Calculated properties

compound, system, method, result
"transition state in the aqueous cleavage of the Zn-O bond of Zn(OH)(H2O)2-OIn(OH)2(H2O) (a cluster model of an oxide of In, Ga, Zn or Sn, such as IGZO or ITO) by water", "3 further explicit waters, in pure water, hydrolysis; at this point: Zn-O breaks", B3LYP-D4/C-PCM, interatomic distance r(Zn-O) for the bond to the departing group 2.934 Å; imaginary frequency (absolute value) 97 cm^-1
the gas-phase protolysis ZnCl2 + H2O2 → Zn(OOH)Cl + HCl, -, ωB97X-D3(BJ), "Zn-O distance (new bond, first product) 1.80 Å; Mayer bond order of the new Zn-O bond in the first product 0.96; net atomic charge of Zn in the first product by Hirshfeld partitioning 0.61 e; newly formed H–Cl bond distance in product 2 1.28 Å; H-Cl Mayer BO (bond formed, product 2) 0.99"
the reactant complex of the gas-phase ligand exchange Cu(acac)2 + Zn(C2H5)2 → Cu(C2H5)(acac) + Zn(C2H5)(acac), doublet; acac: acetylacetonate, ωB97X-D3(BJ), d(Zn–O) for the bond formed by the reaction 2.35 Å; Mayer bond order for the zinc–oxygen bond established in the course of the reaction 0.07
"transition state in the aqueous cleavage of the Zn-O bond of Zn(OH)(H2O)2-OSn(OH)3 (a cluster model of an oxide of In, Ga, Zn or Sn, such as IGZO or ITO) by acid hydrolysis with H3O⁺", "3 further explicit waters, etchant at 1 mol/L, hydrolysis; at this point: Zn-O breaks", B3LYP-D4/C-PCM, interatomic distance r(Zn-O) for the bond to the departing group 2.808 Å; imaginary frequency (absolute value) 83 cm^-1
gaseous Zn(OAc), name: (acetato)zinc, ωB97X-D3(BJ), Zn(center)–O(ligand) distance 2.083 Å; O–Zn–O valence angle 64 °
"transition state in the aqueous cleavage of the Zn-O bond of Zn(OH)(H2O)2-OZn(OH)(H2O)2 (a cluster model of an oxide of In, Ga, Zn or Sn, such as IGZO or ITO) by OH⁻", "3 further explicit waters, etchant at 1 mol/L, hydrolysis; at this point: Zn-O forms and Zn-O breaks", B3LYP-D4/C-PCM, interatomic distance r(Zn-O) for the bond to the departing group 2.596 Å; imaginary frequency (absolute value) 126 cm^-1; Zn-O distance (forming bond) 2.159 Å; entering group–reaction centre–leaving group angle 63 °
"intermediate in the aqueous cleavage of the Zn-O bond of Zn(OH)(H2O)2-OZn(OH)(H2O)2 (a cluster model of an oxide of In, Ga, Zn or Sn, such as IGZO or ITO) by acetic acid", "3 further explicit waters, etchant at 1 mol/L, a path on which the metal first binds the new group; at this point: with the bond whole and a new group other than water on the metal", B3LYP-D4/C-PCM, interatomic distance r(Zn-O) for the bond to the departing group 1.961 Å
"intermediate in the aqueous cleavage of the Zn-O bond of Zn(OH)(H2O)2-OSn(OH)3 (a cluster model of an oxide of In, Ga, Zn or Sn, such as IGZO or ITO) by F⁻", "3 further explicit waters, etchant at 1 mol/L, a path on which the metal first binds the new group; at this point: with the bond whole and a new group other than water on the metal", B3LYP-D4/C-PCM, interatomic distance r(Zn-O) for the bond to the departing group 2.003 Å; Zn-F bond length (entering group) 1.913 Å; angle subtended at the central atom by the added group and the leaving group 135 °
gaseous Zn(O2CH)2, name: bis(formato)zinc, ωB97X-D3(BJ), Zn(center)–O(ligand) distance 2.037 Å; smallest angle subtended at zinc by two bonded oxygen atoms 65 °; maximum O-Zn-O angle 135 °
"intermediate in the aqueous cleavage of the Zn-O bond of Zn(OH)(H2O)2-OZn(OH)(H2O)2 (a cluster model of an oxide of In, Ga, Zn or Sn, such as IGZO or ITO) by H2O2 (keeping its O-O bond)", "3 further explicit waters, etchant at 1 mol/L, a path on which the metal first binds the new group; at this point: with the bond whole and a new group other than water on the metal", B3LYP-D4/C-PCM, interatomic distance r(Zn-O) for the bond to the departing group 2.018 Å
gaseous Zn(dmae)2, dmae: 2-dimethylaminoethoxo, PBE0-D3(BJ), Zn-O bond length (central atom to ligand) 1.863 Å; Zn-N bond length (central atom to ligand) 2.182 Å; q_IAO of the central Zn 1.45 e; Bader charge of the central Zn atom 1.24 e
gaseous [Zn(acac)2]2, acac: acetylacetonato, PBE0-D3(BJ), "Zn-O bond length (central atom to ligand) 1.941 Å; q_IAO of the central Zn 1.53 e; Bader charge of the central Zn atom 1.39 e; d(M···M), M = central atom 3.609 Å"